DFT results

crystal; symmetry; case; theory; remark; result
NiFe2Se4(001) surface; #12; 10.4 Å slab; r²SCAN; doubtful; "density of states N(E) averaged over approximately E_F ± 0.2 eV 0.635 states/eV per atom; spin polarisation of the electronic states near the Fermi level -24.86 %; maximum site-projected spin moment 2.912 μB"
Ca2PtGe2; #12; neutral antisite Ge on the Pt sublattice, 30-atom host supercell; DFT-LDA; -; density of states N(E) averaged over approximately E_F ± 0.4 eV 0.383 states/eV per atom
Hf2TiInN; P4/mmm; W substituting for Ti, 1 in 6; r²SCAN; -; "lattice parameter a 4.521 angstrom; lattice parameter c 4.067 angstrom; ⟨d_NN⟩ (dopant site, 2-fold coordination) 2.144 angstrom; volume change per atom 0.032 %"
Ta8Ni(100) surface; #139; 9.5 Å slab; r²SCAN; -; workfunction 3.83 eV
ScRuIn; #107; -; vdW-DF3-opt1; doubtful: the gap is so narrow that the bands may be crossed or inverted; calculated minimum direct band gap 0.388 eV
Mg2PbSiP4; I-4; -; B3LYP; -; calculated band gap 1.91 eV
Mg3Zn8Ga; #8; neutral Zn vacancy (site 4 of 6), 36-atom host supercell; DFT-LDA; -; density of states N(E) averaged over approximately E_F ± 0.4 eV 0.291 states/eV per atom
KLaS2(11-20) surface; #166; 12.7 Å slab; optB88-vdW; doubtful: it includes the strain energy of another functional's geometry; surface energy per unit area 0.84 J/m²